Computed values

When ordered Sn₀.₂Si₀.₈C (I4̄m2) (+1.5% biaxial strain in the (001) plane) is calculated with PBE0, the calculated band gap Eg is 2.76 eV.
When V₃MnLi₂O₈ (R3m) (at 2 GPa, started as R3m) is calculated with PBE, the calculated band gap Eg is 0.28 eV.